{"formula": "V-Pd-Cu compound V3PdCu", "sg": "Fmm2, no. 42", "xc": "r2SCAN meta-GGA", "density of states within about 0.4 eV of the Fermi level [states/eV per atom]": 0.873}
{"formula": "Au4InPd7", "sg": "P-43m", "xc": "r2SCAN meta-GGA", "density of states within about 0.4 eV of the Fermi level [states/eV per atom]": 1.071, "highest zone-centre vibration of the computed cell [cm⁻¹]": 190.6}
{"formula": "Fe-Pt-Ni compound FePtNi10", "sg": "C2/m, no. 12", "xc": "DFT-LDA", "density of states within about 0.4 eV of the Fermi level [states/eV per atom]": 1.349, "spin polarisation near the Fermi level [%]": -54.39, "largest spin moment on one atom [μB]": 2.915}
{"formula": "VMo3S2Se6", "sg": "P3m1, no. 156", "xc": "DFT-LDA", "density of states within about 0.4 eV of the Fermi level [states/eV per atom]": 0.219, "spin polarisation near the Fermi level [%]": -2.90, "largest spin moment on one atom [μB]": 0.400}
{"formula": "Sn7Ge4Si", "sg": "P3m1", "case": "+0.8% biaxial strain in the (0001) plane", "xc": "PBEsol+D3(BJ)", "density of states within about 0.4 eV of the Fermi level [states/eV per atom]": 0.129}
{"formula": "Ga3Al4P6Bi", "sg": "R3m, no. 160", "xc": "DFT (PBEsol)", "density of states within about 0.4 eV of the Fermi level [states/eV per atom]": 0.108, "shear modulus (Hill average) [GPa]": 31.17, "Young's modulus (Hill average) [GPa]": 82.31, "elastic constant C11 [GPa]": 125.1, "elastic constant C12 [GPa]": 48.44, "elastic constant C13 [GPa]": 50.01}
{"formula": "Ca2Pt3Au3Al4", "sg": "Cmmm", "xc": "DFT-LDA", "remark": "doubtful", "density of states within about 0.4 eV of the Fermi level [states/eV per atom]": 0.454}
{"formula": "Ag-Cu-Zn compound AgCuZn2", "sg": "Pmmn, no. 59", "case": "fixed PdCuZn2 cell", "xc": "AM05", "density of states within about 0.4 eV of the Fermi level [states/eV per atom]": 0.247}
{"formula": "Ta-Mn compound Ta2Mn", "sg": "I4/mcm, no. 140", "xc": "HSE06 hybrid DFT", "density of states within about 0.4 eV of the Fermi level [states/eV per atom]": 0.688, "spin polarisation near the Fermi level [%]": -8.09, "shear modulus (Hill average) [GPa]": 72.79, "Young's modulus (Hill average) [GPa]": 186.5, "elastic constant C11 [GPa]": 236.0, "elastic constant C12 [GPa]": 124.2}
{"formula": "Ti6Nb3Ni2Pd", "sg": "Cmmm", "xc": "DFT (PBEsol)", "remark": "doubtful: it relaxed to a cell whose proportions differ from the given one's by over 8%", "density of states within about 0.4 eV of the Fermi level [states/eV per atom]": 1.065, "shear modulus (Hill average) [GPa]": 50.01, "Young's modulus (Hill average) [GPa]": 135.6, "highest zone-centre vibration of the computed cell [cm⁻¹]": 271.9, "energy of mixing from Ti2NbPd and Ti2NbNi in the P4/mmm structure [meV/atom]": 7.771, "Poisson's ratio (Hill average)": 0.355}
{"formula": "Nb-Co compound NbCo3", "sg": "Fmmm, no. 69", "xc": "MS0", "density of states within about 0.4 eV of the Fermi level [states/eV per atom]": 0.606, "spin polarisation near the Fermi level [%]": -40.61, "largest spin moment on one atom [μB]": 1.345}
{"formula": "WC-type WN", "xc": "SOGGA", "density of states within about 0.4 eV of the Fermi level [states/eV per atom]": 0.495}